In3Ga2AsSb4 (space group R3m); PBEsol; DOS near EF (about ±0.4 eV): 0.091 states/eV per atom